With hybrid DFT (HSE06), we obtain for Ru3CuAl2 (space group P4/mmm) a theoretical band gap of 0.00 eV.
Calculations on LaScNb₂O₈ (space group No. 82) with DD-RSH-CAM yield a theoretical band gap of 6.39 eV.
Calculations on MgZn₂S₃ (space group No. 119) (shear strain of +0.75% between the [001] and [110] directions) with mBJ yield a theoretical lowest direct band-gap energy E_dir of 4.028 eV.
Calculations on Sr₃CaO₄ (space group No. 221) with hybrid DFT (HSE06) yield a theoretical band gap of 4.86 eV.
With SCAN+rVV10, we obtain for La₂NiPtSi₂ (space group No. 7) a formation enthalpy of -1.03 eV atom⁻¹.
With DFT (PBEsol), we obtain for RuAl₅ (space group No. 140) (remark: without LO-TO splitting) a highest optical phonon frequency at Γ of 450 1/cm.
Calculations on Tl₂Au₄SbBi (space group No. 69) with hybrid DFT (HSE06) yield a theoretical band gap of 0.00 eV.
Calculations on SrCuSb (space group No. 194) with optB86b-vdW yield a density of states within about 0.4 eV of the Fermi energy of 0.248 states/eV per atom.